{"formula": "Ga8N4P2SbAs", "sg": "Cm", "xc": "PET-OMat-S (machine-learned potential)", "remark": "without LO-TO splitting", "top zone-centre optical mode [cm⁻¹]": 571}
{"formula": "UAl2", "sg": "Fd-3m", "xc": "MACE-MPA-0 (machine-learned potential)", "remark": "without LO-TO splitting", "top zone-centre optical mode [cm⁻¹]": 390}
{"formula": "C14H12F12I2N2", "sg": "P-1", "case": "under 2 GPa", "xc": "rVV10", "remark": "without LO-TO splitting", "top zone-centre optical mode [cm⁻¹]": 3070}
{"formula": "CaCoAuSi2", "sg": "I-4m2", "xc": "GGA-PBEsol", "remark": "without LO-TO splitting", "top zone-centre optical mode [cm⁻¹]": 411}
{"formula": "cesium uranate (Cs2UO4)", "sg": "Cmmm", "xc": "SevenNet-l3i5 (machine-learned potential)", "remark": "without LO-TO splitting", "top zone-centre optical mode [cm⁻¹]": 677}
{"formula": "PtTeSe4", "sg": "C2/m", "xc": "r2SCAN+rVV10", "remark": "without LO-TO splitting", "top zone-centre optical mode [cm⁻¹]": 223}
{"formula": "SnMg2F6", "sg": "P-62m", "xc": "SevenNet-0 (machine-learned potential)", "remark": "without LO-TO splitting", "top zone-centre optical mode [cm⁻¹]": 413}
{"formula": "C10H9NO2", "sg": "P21", "case": "under 4 GPa", "xc": "r2SCAN+D3(BJ)", "remark": "without LO-TO splitting", "top zone-centre optical mode [cm⁻¹]": 3252}
{"formula": "Mn2NiMoO6", "sg": "R3", "xc": "MACE-MPA-0 (machine-learned potential)", "remark": "without LO-TO splitting", "top zone-centre optical mode [cm⁻¹]": 589}
{"formula": "Pt4RhCu5", "sg": "C2/m", "xc": "SevenNet-l3i5 (machine-learned potential)", "remark": "without LO-TO splitting", "top zone-centre optical mode [cm⁻¹]": 207}
{"formula": "HfZrV4Mo2C6", "sg": "Pm", "xc": "PET-OMat-S (machine-learned potential)", "remark": "without LO-TO splitting", "top zone-centre optical mode [cm⁻¹]": 698}
{"formula": "MgZnSeTe", "sg": "R3m", "xc": "AM05", "remark": "without LO-TO splitting", "top zone-centre optical mode [cm⁻¹]": 307}
{"formula": "Mn4Co3Ni", "sg": "I4/mmm", "xc": "MEAM (force field)", "remark": "without LO-TO splitting", "top zone-centre optical mode [cm⁻¹]": 264}
{"formula": "LiNiC2O6", "sg": "R-3", "xc": "PET-OMat-S (machine-learned potential)", "remark": "without LO-TO splitting", "top zone-centre optical mode [cm⁻¹]": 1365}
{"formula": "CaLa2Zn6", "sg": "P6/mmm", "xc": "PET-OMat-S (machine-learned potential)", "remark": "without LO-TO splitting", "top zone-centre optical mode [cm⁻¹]": 174}
{"formula": "ScYSe3", "sg": "P21/m", "xc": "GGA-PBEsol", "remark": "without LO-TO splitting", "top zone-centre optical mode [cm⁻¹]": 290}